Computed values

compound  symmetry  system  theory  remark  result
ZnO (zinc(II) oxide)  -  Cd substitutional on Zn, using elemental reference phases for the atomic chemical potentials  r²SCAN with HSE06 band edges  not checked against measurements  E_form (EF at midgap) 1.11 eV; equilibrium charge state for a mid-gap Fermi level 0.00 e
InN (indium(III) nitride)  -  Cl substitutional on N, using elemental reference phases for the atomic chemical potentials  rev-vdW-DF2 with HSE06 band edges  an unsure finite-size correction; not converged with the cell's size; not checked against measurements  E_form (EF at midgap) -2.20 eV; equilibrium charge state for a mid-gap Fermi level 2 e
ferroelectric LN  -  In substitutional on Nb, using elemental reference phases for the atomic chemical potentials  r²SCAN with HSE06 band edges  not checked against measurements  E_form (EF at midgap) 6.14 eV; equilibrium charge state for a mid-gap Fermi level -2 e
monoclinic zirconium oxide  -  Ar in an interstitial position, using elemental reference phases for the atomic chemical potentials  r²SCAN with HSE06 band edges  a lower state may be missing; not checked against measurements  E_form (EF at midgap) 6.31 eV; equilibrium charge state for a mid-gap Fermi level 0.00 e
wurtzite cadmium(II) sulfide  P63mc  Li substitutional on Cd, using elemental reference phases for the atomic chemical potentials  r²SCAN+rVV10 with HSE06 band edges  not checked against measurements  E_form (EF at midgap) -0.24 eV; equilibrium charge state for a mid-gap Fermi level -1 e
tellurantimony (antimony tritelluride)  -  Cu in an interstitial position, using elemental reference phases for the atomic chemical potentials  r²SCAN+rVV10 with HSE06 band edges  an unsure finite-size correction; a lower state may be missing; not checked against measurements  E_form (EF at midgap) 0.71 eV; equilibrium charge state for a mid-gap Fermi level 1 e
hexagonal cadmium(II) selenide  -  Mg in an interstitial position, using elemental reference phases for the atomic chemical potentials  rev-vdW-DF2 with HSE06 band edges  a lower state may be missing; not checked against measurements  E_form (EF at midgap) -0.97 eV; equilibrium charge state for a mid-gap Fermi level 2 e
ZnInGaO4  R3m  Zr on Zn's site, with the pure elements as reservoirs  r²SCAN with HSE06 band edges  not checked against measurements  E_form (EF at midgap) -6.55 eV; equilibrium charge state for a mid-gap Fermi level 2 e
wurtzite beryllia  -  N substitutional on O, using elemental reference phases for the atomic chemical potentials  r²SCAN with HSE06 band edges  not checked against measurements  E_form (EF at midgap) 4.41 eV; equilibrium charge state for a mid-gap Fermi level -1 e
corundum (aluminium oxide)  -  Ba substitutional on Al, using elemental reference phases for the atomic chemical potentials  HSE  a lower state may be missing; not checked against measurements  E_form (EF at midgap) 7.33 eV; equilibrium charge state for a mid-gap Fermi level -1 e; defect formation energy at the valence band maximum (q = +2) 7.56 eV; defect formation energy at the valence band maximum (q = +1) 8.39 eV; defect formation energy at the valence band maximum (q = 0) 9.65 eV; defect formation energy at the valence band maximum (q = -1) 11.39 eV
rutile stannic oxide  P42/mnm  N in an interstitial position, using elemental reference phases for the atomic chemical potentials  rev-vdW-DF2 with HSE06 band edges  a lower state may be missing; not checked against measurements  E_form (EF at midgap) 4.66 eV; equilibrium charge state for a mid-gap Fermi level 2 e
zinc-blende GaAs  F-43m  interstitial Zn, with the pure elements as reservoirs  rev-vdW-DF2 with HSE06 band edges  a lower state may be missing; not checked against measurements  E_form (EF at midgap) 2.33 eV; equilibrium charge state for a mid-gap Fermi level 2 e